{"formula": "NaAgF2", "sg": "P63/mmc, No. 194", "xc": "r2SCAN", "onset of the high-absorption region (α ≥ 10/μm) [eV]": 4.612, "spectral reflectance at 589 nm [%]": 6.184, "refractive index at a wavelength of 589 nm": 1.662, "extinction coefficient κ (λ = 589 nm)": 0.001, "refractive index at a wavelength of 193 nm": 1.677, "extinction coefficient κ (λ = 193 nm)": 0.564}
{"formula": "CoPSe", "sg": "P213, No. 198", "case": "(001) slab, 13.8 Å thick film", "xc": "HSE06", "CBM depth below vacuum [eV]": 4.51}